DFT results

- hexagonal intermetallic Ru₂Cu₃Al₃ (space group P6̄m2): SevenNet-l3i5 (machine-learned potential) Voigt–Reuss–Hill shear modulus 19.18 GPa, polycrystalline Young's modulus (Hill) 54.74 GPa, C11 175.9 GPa, C12 126.7 GPa, C13 77.65 GPa, C33 209.9 GPa
- orthorhombic NbHfSiGe (space group Pmmm): PET-OMat-S (machine-learned potential) Voigt–Reuss–Hill shear modulus 48.00 GPa, polycrystalline Young's modulus (Hill) 128.9 GPa
- orthorhombic Hg₄PTe₂Br (space group Pmm2): PET-MAD-S 1.6 (machine-learned potential) Voigt–Reuss–Hill shear modulus 9.18 GPa, polycrystalline Young's modulus (Hill) 25.04 GPa
- cubic cadmium zinc aluminum oxide CdZnAl₄O₈ (space group F4̄3m): MACE-MPA-0+D3(BJ) (machine-learned potential) Voigt–Reuss–Hill shear modulus 77.17 GPa, polycrystalline Young's modulus (Hill) 203.6 GPa, C11 245.6 GPa, C12 159.1 GPa, C44 113.7 GPa, ν_VRH 0.319
- Sc6SnB2Sb (space group P4/mmm): PET-OMAD-S (machine-learned potential) Voigt–Reuss–Hill shear modulus 70.38 GPa, polycrystalline Young's modulus (Hill) 165.9 GPa, C11 204.3 GPa, C12 27.05 GPa, C13 26.77 GPa, C33 204.3 GPa
- monoclinic intermetallic TaW₇ (space group P2/m): PET-OMat-S (machine-learned potential) Voigt–Reuss–Hill shear modulus 124.6 GPa, polycrystalline Young's modulus (Hill) 325.7 GPa, ν_VRH 0.307, isotropic aggregate V_P 4.904 km/s, transverse acoustic velocity v_T in polycrystalline form 2.588 km/s, θ_D^el 339.2 K
- ZnCr2O4 (space group I41/amd): PET-OMat-S (machine-learned potential) (remark: doubtful) Voigt–Reuss–Hill shear modulus 85.22 GPa, polycrystalline Young's modulus (Hill) 219.5 GPa, ν_VRH 0.288, isotropic aggregate V_P 7.504 km/s, transverse acoustic velocity v_T in polycrystalline form 4.096 km/s, θ_D^el 613.4 K
- SnSi4 (space group C2/m): PET-OMat-S (machine-learned potential) Voigt–Reuss–Hill shear modulus 44.55 GPa, polycrystalline Young's modulus (Hill) 110.9 GPa, ν_VRH 0.245, empirically estimated Vickers hardness 6.726 GPa, isotropic aggregate V_P 6.287 km/s, transverse acoustic velocity v_T in polycrystalline form 3.653 km/s
- tetragonal cesium rubidium fluoride CsRbF₂ (space group P4/mmm): DFT (PBEsol) Voigt–Reuss–Hill shear modulus 12.81 GPa, polycrystalline Young's modulus (Hill) 34.02 GPa, C11 50.32 GPa, C12 39.93 GPa, C13 7.55 GPa
- trigonal magnesium cadmium mercury sulfide MgCdHgS₃ (space group P3m1): PET-OMAD-S (machine-learned potential) Voigt–Reuss–Hill shear modulus 15.28 GPa, polycrystalline Young's modulus (Hill) 42.12 GPa, C11 83.66 GPa, C12 48.12 GPa, C13 41.76 GPa, C33 88.08 GPa
- orthorhombic intermetallic Cu₅NiSn₂ (space group Pmm2): PET-OMat-S (machine-learned potential) Voigt–Reuss–Hill shear modulus 39.95 GPa, polycrystalline Young's modulus (Hill) 107.4 GPa, ν_VRH 0.344, isotropic aggregate V_P 4.312 km/s, transverse acoustic velocity v_T in polycrystalline form 2.104 km/s, θ_D^el 291.1 K
- trigonal indium gallium nitride In₂GaN₃ (space group P3m1): DFT (PBEsol) Voigt–Reuss–Hill shear modulus 62.72 GPa, polycrystalline Young's modulus (Hill) 164.7 GPa, C11 230.7 GPa, C12 105.8 GPa, C13 92.86 GPa, C33 278.6 GPa
- Cs2LiAlI6 (space group P4/mmm): MACE-MPA-0 (machine-learned potential) Voigt–Reuss–Hill shear modulus 7.21 GPa, polycrystalline Young's modulus (Hill) 18.26 GPa, C11 31.36 GPa, C12 9.02 GPa, C13 7.66 GPa, C33 14.40 GPa
- tetragonal potassium yttrium titanium oxide KYTi₂O₆ (space group P4/mmm): MACE-MPA-0 (machine-learned potential) Voigt–Reuss–Hill shear modulus 97.77 GPa, polycrystalline Young's modulus (Hill) 248.8 GPa, C11 306.0 GPa, C12 108.7 GPa, C13 115.3 GPa, C33 355.1 GPa
- trigonal intermetallic Co₃Pd (space group P3̄m1): MEAM (force field) Voigt–Reuss–Hill shear modulus 85.48 GPa, polycrystalline Young's modulus (Hill) 226.8 GPa, C11 333.8 GPa, C12 161.5 GPa, C13 150.1 GPa, C33 372.9 GPa
- cubic In₄As₃N (space group P4̄3m): MACE-MPA-0 (machine-learned potential) Voigt–Reuss–Hill shear modulus 18.13 GPa, polycrystalline Young's modulus (Hill) 49.43 GPa, C11 77.58 GPa, C12 51.34 GPa, C44 22.52 GPa, ν_VRH 0.363
- tetragonal potassium sodium selenide KNaSe (space group P4/nmm): PET-MAD-S 1.6+D3(BJ) (machine-learned potential) Voigt–Reuss–Hill shear modulus 10.95 GPa, polycrystalline Young's modulus (Hill) 28.18 GPa, C11 37.47 GPa, C12 14.63 GPa, C13 13.24 GPa, C33 41.21 GPa
- V4C3N (space group Pm-3m): PET-OMat-S (machine-learned potential) Voigt–Reuss–Hill shear modulus 196.4 GPa, polycrystalline Young's modulus (Hill) 478.2 GPa, C11 586.5 GPa, C12 129.5 GPa, C44 177.6 GPa
- antifluorite PbMg₂: r2SCAN meta-GGA Voigt–Reuss–Hill shear modulus 29.99 GPa, polycrystalline Young's modulus (Hill) 72.25 GPa, C11 75.24 GPa, C12 23.51 GPa, C44 33.10 GPa, ν_VRH 0.204; vs experiment: shear modulus 28.3 GPa, Young's modulus 68.2 GPa, C11 71.7 GPa, C12 22.1 GPa, C44 30.9 GPa, Poisson's ratio 0.21
- orthorhombic In₇NP₆ (space group Imm2): GFN1-xTB (tight binding) Voigt–Reuss–Hill shear modulus 25.60 GPa, polycrystalline Young's modulus (Hill) 68.02 GPa
- cubic ZrC: PET-OMat-S (machine-learned potential) Voigt–Reuss–Hill shear modulus 155.7 GPa, polycrystalline Young's modulus (Hill) 377.2 GPa, C11 448.6 GPa, C12 102.3 GPa, C44 145.0 GPa, ν_VRH 0.211; vs experiment: shear modulus 166 GPa (polycrystal, 298 K), Young's modulus 400 GPa (ceramic, typical value), C11 472 GPa (cubic, single crystal, 298 K), C12 98.7 GPa (single crystal, 298 K, carbon-deficient, ZrC0.89 to ZrC0.94), C44 159.3 GPa (cubic, single crystal, 298 K), Poisson's ratio 0.196
- IrCo (space group C2/m): MACE-MPA-0 (machine-learned potential) Voigt–Reuss–Hill shear modulus 144.6 GPa, polycrystalline Young's modulus (Hill) 368.8 GPa, ν_VRH 0.275, isotropic aggregate V_P 5.348 km/s, transverse acoustic velocity v_T in polycrystalline form 2.978 km/s, θ_D^el 422.2 K
- tetragonal In₃PAs₂ (space group I4̄m2): MACE-MPA-0 (machine-learned potential) Voigt–Reuss–Hill shear modulus 23.10 GPa, polycrystalline Young's modulus (Hill) 61.18 GPa, C11 95.29 GPa, C12 29.96 GPa, C13 48.95 GPa, C33 75.74 GPa
- γ′-PdFe₃N: PET-OMat-S (machine-learned potential) Voigt–Reuss–Hill shear modulus 39.21 GPa, polycrystalline Young's modulus (Hill) 109.1 GPa, C11 249.4 GPa, C12 125.8 GPa, C44 28.67 GPa, ν_VRH 0.391